Li2PdIn in F-43m, no. 216 | RPBE + Boltzmann transport with electron-phonon scattering (remark: the same calculation in r2SCAN missed its lab check) | ρph(295 K) 9.57 μΩ·cm | phonon-limited electron mean free path at 295 K, calculated as ρλ divided by the phonon-limited resistivity 9.90 nm
CaZn5 in P6/mmm | RPBE + Boltzmann transport (remark: the same calculation in r2SCAN missed its lab check) | phonon-limited electrical resistivity along a at 295 K 18.2 μΩ·cm | ρc(295 K), phonon-limited 11.7 μΩ·cm | directionally averaged electron-phonon resistivity at 295 K 15.4 μΩ·cm
Cu3Au-type TiIr3 | r²SCAN with spin–orbit coupling + Boltzmann transport (remark: the same calculation in r2SCAN missed its lab check) | ρph(295 K) 14.1 μΩ·cm | ρph(373 K) 18.1 μΩ·cm | ρph(673 K) 33.0 μΩ·cm
Li3Tl in Fm-3m | r²SCAN + Boltzmann transport with electron-phonon scattering (remark: this method missed its lab check) | ρph(295 K) 15.1 μΩ·cm | phonon-limited electron mean free path at 295 K, calculated as ρλ divided by the phonon-limited resistivity 6.83 nm
NaTl-type LiAl | r²SCAN + Boltzmann transport with electron-phonon scattering (remark: this method missed its lab check) | ρph(295 K) 38.6 μΩ·cm | phonon-limited electron mean free path at 295 K, calculated as ρλ divided by the phonon-limited resistivity 10.9 nm
LiIr3 in Imm2, no. 44, cell edges ordered a < c < b | RPBE + Boltzmann transport with electron-phonon scattering (remark: the same calculation in r2SCAN missed its lab check) | phonon-limited electrical resistivity along a at 295 K 10.5 μΩ·cm | phonon-limited electrical resistivity along b at 295 K 26.5 μΩ·cm | ρc(295 K), phonon-limited 19.2 μΩ·cm | phonon-limited electrical resistivity at 295 K from the direction-averaged conductivity 16.2 μΩ·cm | phonon-limited electron mean free path at 295 K, calculated as ρλ divided by the phonon-limited resistivity 4.73 nm
CaRh2Ge2 in I4/mmm, no. 139 | PBEsol + Boltzmann transport (remark: the same calculation in r2SCAN missed its lab check) | phonon-limited electrical resistivity along a at 295 K 17.2 μΩ·cm | ρc(295 K), phonon-limited 8.76 μΩ·cm | directionally averaged electron-phonon resistivity at 295 K 13.0 μΩ·cm
AuCu3-type ScPd3 | RPBE + Boltzmann transport with electron-phonon scattering (remark: the same calculation in r2SCAN missed its lab check) | ρph(295 K) 12.5 μΩ·cm | phonon-limited electron mean free path at 295 K, calculated as ρλ divided by the phonon-limited resistivity 9.91 nm
D022 TaNi3 in I4/mmm | r²SCAN + Boltzmann transport (remark: this method missed its lab check) | phonon-limited electrical resistivity along a at 295 K 8.71 μΩ·cm | ρc(295 K), phonon-limited 11.5 μΩ·cm | directionally averaged electron-phonon resistivity at 295 K 9.48 μΩ·cm
Heusler ScCu2Ga in Fm-3m | r²SCAN + Boltzmann transport with electron-phonon scattering (remark: this method missed its lab check) | ρph(295 K) 17.4 μΩ·cm | phonon-limited electron mean free path at 295 K, calculated as ρλ divided by the phonon-limited resistivity 7.49 nm
NaCl-type LaBi | PBEsol + Boltzmann transport with electron-phonon scattering (remark: the same calculation in r2SCAN missed its lab check; without dispersion, so weakly bound layers or chains may lie too far apart) | ρph(295 K) 42.5 μΩ·cm | phonon-limited electron mean free path at 295 K, calculated as ρλ divided by the phonon-limited resistivity 22.5 nm
delafossite CoPtO2 | r²SCAN + Boltzmann transport with electron-phonon scattering (remark: this method missed its lab check) | phonon-limited electrical resistivity along a at 295 K 2.34 μΩ·cm | ρc(295 K), phonon-limited 5140 μΩ·cm | phonon-limited electrical resistivity at 295 K from the direction-averaged conductivity 3.51 μΩ·cm | phonon-limited electron mean free path at 295 K, calculated as ρλ divided by the phonon-limited resistivity 63.9 nm
LuNi4B in P6/mmm, no. 191 | r²SCAN with spin–orbit coupling + Boltzmann transport (remark: the same calculation in r2SCAN missed its lab check) | phonon-limited electrical resistivity along a at 295 K 27.3 μΩ·cm | ρc(295 K), phonon-limited 10.2 μΩ·cm | directionally averaged electron-phonon resistivity at 295 K 17.6 μΩ·cm
YAu2Si2 in I4/mmm | r²SCAN with spin–orbit coupling + Boltzmann transport (remark: the same calculation in r2SCAN missed its lab check) | phonon-limited electrical resistivity along a at 295 K 21.0 μΩ·cm | ρc(295 K), phonon-limited 19.8 μΩ·cm | directionally averaged electron-phonon resistivity at 295 K 20.6 μΩ·cm
phi-AgIn2 | r²SCAN with spin–orbit coupling + Boltzmann transport (remark: the same calculation in r2SCAN missed its lab check) | phonon-limited electrical resistivity along a at 295 K 13.2 μΩ·cm | ρc(295 K), phonon-limited 14.5 μΩ·cm | directionally averaged electron-phonon resistivity at 295 K 13.6 μΩ·cm
AlB2 in P6/mmm | PBEsol + Boltzmann transport (remark: the same calculation in r2SCAN missed its lab check) | phonon-limited electrical resistivity along a at 295 K 3.68 μΩ·cm | ρc(295 K), phonon-limited 3.20 μΩ·cm | directionally averaged electron-phonon resistivity at 295 K 3.51 μΩ·cm
Rh2Si in Pnma, no. 62 | PBEsol + Boltzmann transport (remark: the same calculation in r2SCAN missed its lab check; the mean free path is too short for Boltzmann transport to be reliable) | phonon-limited electrical resistivity along a at 295 K 43.7 μΩ·cm | phonon-limited electrical resistivity along b at 295 K 55.1 μΩ·cm | ρc(295 K), phonon-limited 39.0 μΩ·cm | directionally averaged electron-phonon resistivity at 295 K 45.0 μΩ·cm
B1 ZrC | r²SCAN + Boltzmann transport with electron-phonon scattering (remark: this method missed its lab check) | ρph(295 K) 17.9 μΩ·cm | phonon-limited electron mean free path at 295 K, calculated as ρλ divided by the phonon-limited resistivity 18.1 nm
RhHg2 in P4/mmm, no. 123 | r²SCAN + Boltzmann transport with electron-phonon scattering (remark: this method missed its lab check) | phonon-limited electrical resistivity along a at 295 K 4.21 μΩ·cm | ρc(295 K), phonon-limited 7.30 μΩ·cm | phonon-limited electrical resistivity at 295 K from the direction-averaged conductivity 4.90 μΩ·cm | phonon-limited electron mean free path at 295 K, calculated as ρλ divided by the phonon-limited resistivity 31.4 nm
β-Ta2H, axes labelled in order of increasing length, a to c | r²SCAN + Boltzmann transport with electron-phonon scattering (remark: this method missed its lab check) | phonon-limited electrical resistivity along a at 295 K 10.8 μΩ·cm | phonon-limited electrical resistivity along b at 295 K 12.4 μΩ·cm | ρc(295 K), phonon-limited 12.2 μΩ·cm | phonon-limited electrical resistivity at 295 K from the direction-averaged conductivity 11.8 μΩ·cm | phonon-limited electron mean free path at 295 K, calculated as ρλ divided by the phonon-limited resistivity 7.77 nm
NiAs-type IrSn | r²SCAN + Boltzmann transport with electron-phonon scattering (remark: this method missed its lab check) | phonon-limited electrical resistivity along a at 295 K 7.84 μΩ·cm | ρc(295 K), phonon-limited 17.2 μΩ·cm | phonon-limited electrical resistivity at 295 K from the direction-averaged conductivity 9.58 μΩ·cm | phonon-limited electron mean free path at 295 K, calculated as ρλ divided by the phonon-limited resistivity 11.3 nm
LuPd2Sn in Fm-3m | r²SCAN + Boltzmann transport with electron-phonon scattering (remark: this method missed its lab check) | ρph(295 K) 42.6 μΩ·cm | phonon-limited electron mean free path at 295 K, calculated as ρλ divided by the phonon-limited resistivity 3.23 nm
γ-TiCu in P4/nmm | PBEsol + Boltzmann transport (remark: the same calculation in r2SCAN missed its lab check) | phonon-limited electrical resistivity along a at 295 K 14.9 μΩ·cm | ρc(295 K), phonon-limited 19.7 μΩ·cm | directionally averaged electron-phonon resistivity at 295 K 16.2 μΩ·cm
LiPtIn2 in Fm-3m, no. 225 | PBEsol + Boltzmann transport with electron-phonon scattering (remark: the same calculation in r2SCAN missed its lab check) | ρph(295 K) 11.1 μΩ·cm | phonon-limited electron mean free path at 295 K, calculated as ρλ divided by the phonon-limited resistivity 10.5 nm
WAlB in Cmcm, axes c < a < b | r²SCAN + Boltzmann transport with electron-phonon scattering (remark: this method missed its lab check) | phonon-limited electrical resistivity along a at 295 K 11.8 μΩ·cm | phonon-limited electrical resistivity along b at 295 K 56.0 μΩ·cm | ρc(295 K), phonon-limited 20.3 μΩ·cm | phonon-limited electrical resistivity at 295 K from the direction-averaged conductivity 19.7 μΩ·cm | phonon-limited electron mean free path at 295 K, calculated as ρλ divided by the phonon-limited resistivity 11.1 nm
YCu2Si2 in I4/mmm, no. 139 | RPBE + Boltzmann transport (remark: the same calculation in r2SCAN missed its lab check) | phonon-limited electrical resistivity along a at 295 K 10.7 μΩ·cm | ρc(295 K), phonon-limited 10.6 μΩ·cm | directionally averaged electron-phonon resistivity at 295 K 10.7 μΩ·cm
AlB2-type BaGa2 | RPBE + Boltzmann transport with electron-phonon scattering (remark: the same calculation in r2SCAN missed its lab check) | phonon-limited electrical resistivity along a at 295 K 75.5 μΩ·cm | ρc(295 K), phonon-limited 237 μΩ·cm | phonon-limited electrical resistivity at 295 K from the direction-averaged conductivity 97.7 μΩ·cm | phonon-limited electron mean free path at 295 K, calculated as ρλ divided by the phonon-limited resistivity 2.85 nm
ScRuSi in Pnma | r²SCAN + Boltzmann transport (remark: this method missed its lab check; the mean free path is too short for Boltzmann transport to be reliable) | phonon-limited electrical resistivity along a at 295 K 131 μΩ·cm | phonon-limited electrical resistivity along b at 295 K 45.1 μΩ·cm | ρc(295 K), phonon-limited 68.6 μΩ·cm | directionally averaged electron-phonon resistivity at 295 K 67.6 μΩ·cm
YAg2 in I4/mmm, no. 139 | r²SCAN + Boltzmann transport with electron-phonon scattering (remark: this method missed its lab check) | phonon-limited electrical resistivity along a at 295 K 10.9 μΩ·cm | ρc(295 K), phonon-limited 11.2 μΩ·cm | phonon-limited electrical resistivity at 295 K from the direction-averaged conductivity 11.0 μΩ·cm | phonon-limited electron mean free path at 295 K, calculated as ρλ divided by the phonon-limited resistivity 15.0 nm
HfRh3 in Pm-3m | PBEsol + Boltzmann transport (remark: the same calculation in r2SCAN missed its lab check) | ρph(295 K) 11.1 μΩ·cm | ρph(373 K) 14.2 μΩ·cm | ρph(673 K) 25.9 μΩ·cm
L12 Pt3Ag in Pm-3m | PBEsol + Boltzmann transport (remark: the same calculation in r2SCAN missed its lab check) | ρph(295 K) 7.57 μΩ·cm | ρph(373 K) 9.51 μΩ·cm | ρph(673 K) 16.6 μΩ·cm
CsCl-type MgAg | PBEsol + Boltzmann transport with electron-phonon scattering (remark: the same calculation in r2SCAN missed its lab check) | ρph(295 K) 3.68 μΩ·cm | phonon-limited electron mean free path at 295 K, calculated as ρλ divided by the phonon-limited resistivity 24.7 nm